C$_{26}$H$_{10}$F$_4$S$_4$ [P2$_1$/c, No. 14], pressure: 2 GPa | r2SCAN+D3(BJ) | wavenumber of the lowest-lying optical phonon at the Brillouin zone centre (negative if imaginary) 25.55 cm^-1
TaNbNiAl [F-43m, No. 216] | GGA-PBEsol | wavenumber of the lowest-lying optical phonon at the Brillouin zone centre (negative if imaginary) 97.35 cm^-1
Ga$_3$PAs$_2$ [I-4m2, No. 119] | GFN1-xTB (tight binding) | wavenumber of the lowest-lying optical phonon at the Brillouin zone centre (negative if imaginary) 61.85 cm^-1
CsMg3ZnPAs2 [Pmm2] | GAM | wavenumber of the lowest-lying optical phonon at the Brillouin zone centre (negative if imaginary) -40.85 cm^-1 | strong-absorption onset (α = 10 μm⁻¹) 2.222 eV | reflectance at 589 nm 32.41 % | index of refraction at 589 nm 3.604 | extinction coefficient at 589 nm 0.364 | index of refraction at 193 nm 1.026
Ba2CaB2O6 [R-3m] | WC | wavenumber of the lowest-lying optical phonon at the Brillouin zone centre (negative if imaginary) 46.72 cm^-1
InGa4P4Sb [Imm2] | PET-MAD-S 1.6+D3(BJ) (machine-learned potential) | wavenumber of the lowest-lying optical phonon at the Brillouin zone centre (negative if imaginary) 48.80 cm^-1
TiMnSe$_8$ [P422, No. 89] | MACE-MPA-0 (machine-learned potential) | wavenumber of the lowest-lying optical phonon at the Brillouin zone centre (negative if imaginary) 34.04 cm^-1
C$_8$H$_6$Se$_2$ [P2$_1$/c, No. 14], pressure: 1.5 GPa | rVV10 | wavenumber of the lowest-lying optical phonon at the Brillouin zone centre (negative if imaginary) 40.72 cm^-1